1. structurally distorted (100)-oriented cubic TaN with a bare surface, C atom (bonded to 3 H and N; one of 6 alike) of intact adsorbed ZrCp(NMe2)3, coverage 0.65 per nm²: RPBE ΔSCF on r2SCAN+rVV10 geometries (remark: not checked against measurements; the thin slab distorts; the surface is metastable, as it has a lower form; the slab is probably too thin, so it may be 0.4 eV off) C 1s binding energy plus the adsorbate-free surface's work function, minus the 1s binding energy of C bonded to 3 H and N in gas-phase ZrCp(NMe2)3 -1.53 eV
2. Al(C2H5)2Cl adsorbed on the Al/Ru-terminated RuAl(110) surface: detailed balance with unit sticking on RPBE//rev-vdW-DF2 (remark: the same calculation in rev-vdW-DF2 missed its lab check on binding energies; some starts fell apart, so it may be short-lived) log10(k_d/s⁻¹) for desorption at 200 °C 11.2, log10(k_d/s⁻¹) for desorption at 300 °C 12.5, log10(k_d/s⁻¹) for desorption at 400 °C 13.5
3. clean In0.5Ga0.5As(110), etch step *AsH2 + *AsH → *As + AsH3(g) (AsH3 forming from AsH2 and a neighbouring AsH; once the site has reacted with 3 HCl), 1.46 nm² cell: r2SCAN+rVV10 (remark: not checked against measurements; a higher saddle may lie on the way; the alloy is an ordered stand-in; the initial surface may have a lower form; the saddle covers only a later part of the step) reaction barrier height 1.34 eV
4. polar o-Hf0.5Zr0.5O2 co-doped with cation-site Al (6.25%) and anion-site H (3.12%), stress-free, one quasi-random Hf15Zr15Al2O62H2 cell, lowest unconstrained path found for polarization reversal in 32 formula units: r2SCAN+rVV10 volume per cation at the transition state 33.24 Å3, calculated band gap E_g (at the transition state) 4.42 eV
5. magnesium oxide in No. 225, Tc(Mg) center, charge 0, spin 1/2, about D4h symmetry: DD-PBE0 on HSE06 geometries total spin population on the Mg atoms 0.01 electrons, total spin population on the O atoms 0.15 electrons, total spin population on the Tc atoms 0.84 electrons
6. ligand-exchange pathway from RuOF4 + SiH2Cl2 to RuH(O)F3 + SiHCl2F in the gas phase: transition-state theory with Eckart tunneling on CCSD(T)//ωB97X-D3(BJ) (remark: not checked against measurements; its basis overbinds saddles with such heavy atoms, so the barrier is probably too low) log10 k at 100 °C (high-pressure limit, k in cm³ molecule⁻¹ s⁻¹) -21.2, log10 k at 200 °C (high-pressure limit, k in cm³ molecule⁻¹ s⁻¹) -19.8, log10 k at 300 °C (high-pressure limit, k in cm³ molecule⁻¹ s⁻¹) -18.9, log10 k at 400 °C (high-pressure limit, k in cm³ molecule⁻¹ s⁻¹) -18.2
7. (101) surface of α-cristobalite SiO2 with 4.9 Q³ silanols/nm², band of the symmetric Al-O stretch of OH bonded to Al (mixed with the Al-O stretch of O bonded to Al and Si; bend of OH bonded to Al; one mode per cell) at the reacting site before the step Al-O-H* + Hf(NMe2)4 → Al-O-Hf(NMe2)3* + HNMe2 (earlier: AlMe3 monomer binds at O-H and loses Me as CH4, then H2O replaces the grafted group's Me with OH, releasing CH4 (twice)), 1.6 nm² cell: rev-vdW-DF2 bond length averaged over the stretching bonds 1.740 Å
8. 4H-silicon carbide, F(C)-Sc(Si) pair, 4H polytype, charge -1, C1 symmetry, atom: the defect's F, with 1 Si and 1 Sc as neighbours: HSE06 at r2SCAN's lattice Einstein frequency along the stiffest axis (all other atoms fixed) 743 cm-1